First-principles data

tetragonal tungsten disilicide(110) (#139), t_film = 4.5 Å | PBEsol | work function: 4.46 eV [observed: WSi2 (I4/mmm): work function 4.7 eV (approximate mid-value of reported values)]
TaW(010) (#65), t_film = 9.3 Å | PBE | surface energy: 2.71 J/m²
Pt₂Ni₃(100) (#12), t_film = 7.5 Å | PBEsol | calculated band gap: 0.00 eV
LuF3 (P-3m1), Zr substituting for Lu, under +1.2% of biaxial strain in the (0001) plane, 1 in 9 | MACE-MPA-0 (machine-learned potential) | substitution energy: 2.06 eV